{"formula": "cubic tungsten iron germanide (WFeGe)", "sg": "F-43m, #216", "xc": "r2SCAN meta-GGA", "computed band gap [eV]": 0.36}
{"formula": "GaAlCl4", "sg": "Pnna", "xc": "r2SCAN+rVV10", "computed band gap [eV]": 4.64}
{"formula": "tetragonal thallium gallium neptunium bromide (TlGaNpBr6)", "sg": "P42nm, #102", "xc": "r2SCAN+U", "computed band gap [eV]": 1.19}
{"formula": "ThAu4", "sg": "C2/m", "xc": "HSE06 hybrid DFT", "computed band gap [eV]": 0.00}
{"formula": "monoclinic C10H24N2O4", "sg": "C2/m, #12", "xc": "HSE06 hybrid DFT", "computed band gap [eV]": 5.36}
{"formula": "monoclinic rubidium lead plutonium bromide (RbPb2PuBr8)", "sg": "P2/m, #10", "xc": "HSE06 hybrid DFT", "computed band gap [eV]": 3.29}
{"formula": "monoclinic promethium erbium indium telluride (PmErIn2Te4)", "sg": "P2/m, #10", "xc": "HSE06 hybrid DFT", "remark": "4f levels left out", "computed band gap [eV]": 0.00}
{"formula": "CrRh5Zn2", "sg": "I4/mmm", "xc": "r2SCAN meta-GGA", "computed band gap [eV]": 0.00}
{"formula": "FrGdMnSe3", "sg": "Cmcm", "xc": "r2SCAN+rVV10", "computed band gap [eV]": 2.05}
{"formula": "monoclinic C9H13ClN2O6", "sg": "P21, #4", "xc": "HSE06 hybrid DFT", "computed band gap [eV]": 3.69}
{"formula": "ScMoO4Cl", "sg": "C2/m", "xc": "HSE06 hybrid DFT", "computed band gap [eV]": 4.51}
{"formula": "monoclinic thallium bismuth iodide (Tl3Bi2I9)", "sg": "P21/c, #14", "xc": "r2SCAN+rVV10", "computed band gap [eV]": 2.42}
{"formula": "tetragonal thallium neptunium oxide (TlNpO3)", "sg": "P4/mbm, #127", "xc": "r2SCAN+U", "computed band gap [eV]": 1.77}
{"formula": "triclinic As1 Co1 F6 Rb1", "sg": "P1, #1", "xc": "HSE06 hybrid DFT", "computed band gap [eV]": 5.01}
{"formula": "RbTl4Cl5", "sg": "Immm", "xc": "HSE06 hybrid DFT", "computed band gap [eV]": 3.46}
{"formula": "C7H6INO4S", "sg": "P21/c", "xc": "r2SCAN+rVV10", "computed band gap [eV]": 3.18}
{"formula": "tetragonal intermetallic Pt2PdSn", "sg": "I-4m2, #119", "xc": "HSE06 hybrid DFT", "computed band gap [eV]": 0.00}
{"formula": "tetragonal intermetallic CsNaMg2Bi2", "sg": "P4mm, #99", "xc": "HSE06 hybrid DFT", "computed band gap [eV]": 0.67}
{"formula": "tetragonal Cl10 K4 O1 W2", "sg": "I4/mmm, #139", "xc": "HSE06 hybrid DFT", "computed band gap [eV]": 1.81}
{"formula": "Ba4Se3S", "sg": "R-3m", "xc": "HSE06 hybrid DFT", "computed band gap [eV]": 2.84}
{"formula": "triclinic C16H32N8O4PtS4", "sg": "P-1, #2", "xc": "HSE06 hybrid DFT", "computed band gap [eV]": 3.59}
{"formula": "Cs3PrEr2Te6", "sg": "C2/m", "xc": "r2SCAN+rVV10", "remark": "4f levels left out", "computed band gap [eV]": 1.52}
{"formula": "rhombohedral strontium palladium silicide (Sr2Pd6Si)", "sg": "R-3m, #166", "xc": "HSE06 hybrid DFT", "computed band gap [eV]": 0.00}
{"formula": "perovskite scandium chromite", "xc": "GW (G0W0@r2SCAN)", "computed band gap [eV]": 3.56}
{"formula": "K3Sr2PaO6", "sg": "C2/m", "xc": "HSE06 hybrid DFT", "computed band gap [eV]": 5.40}
{"formula": "CoGa2O4", "sg": "Imma", "xc": "r2SCAN+U", "computed band gap [eV]": 1.70, "experimental value": "CoGa2O4 (spinel, Fd-3m): optical gap 3.55 eV (single crystal, ellipsometry)"}
{"formula": "Mg2Pd5GeSi2", "sg": "P4/mbm", "xc": "HSE06 hybrid DFT", "computed band gap [eV]": 0.00}
{"formula": "monoclinic lithium promethium bismuth sulfide (Li3PmBi2S6)", "sg": "C2/m, #12", "xc": "HSE06 hybrid DFT", "remark": "4f levels left out", "computed band gap [eV]": 2.71}
{"formula": "cubic Laves phase CaIr2", "xc": "HSE06 hybrid DFT", "computed band gap [eV]": 0.00, "experimental value": "band gap 0 eV (C15, a metal, no gap)"}
{"formula": "orthorhombic lanthanum iridium silicide (LaIr2Si)", "sg": "Cmcm, #63", "xc": "r2SCAN meta-GGA", "computed band gap [eV]": 0.00}
{"formula": "orthorhombic Ag1 Cl4 Cs1 H2", "sg": "I222, #23", "xc": "HSE06 hybrid DFT", "computed band gap [eV]": 4.88}
{"formula": "hexagonal intermetallic Mg3Rh", "sg": "P63/mmc, #194", "xc": "r2SCAN meta-GGA", "computed band gap [eV]": 0.00}